Computed values

compound, symmetry, case, method, remark, result
SbGa3N2As2, P3m1, -, PET-MAD-S 1.6 (machine-learned potential), doubtful: this method may have relaxed the cell to another structure than the given one, isotropic shear modulus μ (Hill approximation) 23.15 GPa; VRH Young's modulus 60.67 GPa; C11 100.7 GPa; C12 35.34 GPa; C13 27.68 GPa; C33 97.77 GPa
Pd3CuGa2, P4/mmm, -, HSE06, -, atomic volume 14.1 A^3/atom
Ca4MgS5, Immm, -, SevenNet-l3i5+D3(BJ) (machine-learned potential), -, bulk elastic modulus 64 GPa
HgGeF6, R-3, -, RPA@r2SCAN, doubtful: it includes the strain energy of another functional's geometry, ΔEf -2.17 eV per atom
Ba2AlO3Br, P4/nmm, -, r2SCAN, -, ΔEf -2.94 eV per atom
K2SnHfTe4, P2/m, -, r2SCAN, -, density 5.327 g/cm³; average nearest-neighbor distance 3.096 angstrom; a-axis lattice constant 7.827 angstrom; b-axis lattice constant 4.374 angstrom; cell parameter along the c axis 8.411 angstrom; conventional unit-cell parameter β 106.5 deg
Nb2CP2, C2/m, -, vdW-DF-cx, -, N(E) within ~0.2 eV of EF 0.330 states/eV per atom
ZrMoV4, F-43m, -, HSE06, -, ΔEf 0.01 eV per atom
SiSSe, C2/m, "(001) in-plane biaxial strain of -4.5%, no out-of-plane cell relaxation", SevenNet-0+D3(BJ) (machine-learned potential), without LO-TO splitting, top zone-centre optical mode 593 cm^-1
IrCoSi2, Pmn2_1, -, PBEsol, -, lowest zone-centre optic mode frequency (negative when imaginary) 96.11 cm^-1
ScRh2Pt, P4/mmm, -, r2SCAN, -, phonon-limited basal-plane resistivity at room temperature 12.03 micro-ohm cm; phonon-limited electrical resistivity ρc at room temperature 10.39 micro-ohm cm; e-ph coupling constant 0.344; electron mean free path at room temperature 7.301 nm
TiFe4Au, F-43m, -, MACE-MPA-0 (machine-learned potential), -, bulk elastic modulus 149 GPa
MnVF6, R-3, -, TASK, -, computed band gap Eg 0.00 eV
MgTiCuZn, F-43m, under an applied pressure of 10 GPa, PBEsol, -, computed band gap Eg 0.00 eV
NbIr, P2/m, -, HSE06, -, lowest zone-centre optic mode frequency (negative when imaginary) 75.90 cm^-1
Ba2CuO3, Immm, +0.75% biaxial strain in the (001) plane, r2SCAN, -, a-axis lattice constant 3.830 angstrom; b-axis lattice constant 4.148 angstrom; cell parameter along the c axis 12.98 angstrom; density 6.223 g/cm³; average nearest-neighbor distance 2.195 angstrom; distance from oxygen to the closest atom in its first coordination shell 1.908 angstrom